Computed values

Task: estimate the r2SCAN+U+rVV10 result for MoKCsBr₆ [P312].
Answer: mean Bader basin volume V_Bader of Cs 39.8 Å³, mean Bader basin volume V_Bader of K 22.4 Å³, mean Bader basin volume V_Bader of Mo 13.8 Å³ and mean Bader basin volume V_Bader of Br 41.4 Å³

Q: What does r2SCAN+rVV10 give for K3Cr2VTe6 [C2/m]?
A: The N(EF) is 0.22 per eV per atom.

Q: What does r²SCAN give for Mg₃Ba₄H₁₄ [P6̄2m]?
A: The in-plane (ab) hole effective mass is 1.5 mₑ and the effective mass of holes in the c direction is 0.85 mₑ.

Q: What does r2SCAN+U+rVV10 give for Cr₂CaRb₃Br₉ [P3̄m1]?
A: The calculated E_gap is 0.00 eV.